Simulation summary

Crystal & Space group & Functional & Remark & Result \\
\hline
Sr2AuP & P21/m & r2SCAN+SOC & The undoped crystal's own electrons and holes change the coefficient by 10 μV/K or more up to 10¹⁹ per cm³ at 900 K, and the second set's often at heavier doping and lower temperature too. Those values hang on the gap, and on giving electrons and holes the same relaxation time. r2SCAN usually makes a gap too narrow. HSE06 gives these bands a gap of 1.18 eV & n$_i$ at 600 K 9e+15 cm^-3; n$_i$ at 900 K 4.9e+17 cm^-3 \\
alpha-CaGe$_2$ & - & HSE06+SOC & - & n$_i$ at room temperature 2.2e+20 cm^-3; n$_i$ at 600 K 2.4e+20 cm^-3; n$_i$ at 900 K 2.6e+20 cm^-3 \\
KC$_6$O$_3$NH$_2$Cl$_2$ & P-1, #2 & r2SCAN+SOC & - & n$_i$ at 900 K 9e+16 cm^-3 \\
ordered AlSb$_{0.125}$As$_{0.875}$ & F-43m, #216 & r2SCAN+SOC & - & n$_i$ at 600 K 1.4e+14 cm^-3; n$_i$ at 900 K 1.7e+16 cm^-3 \\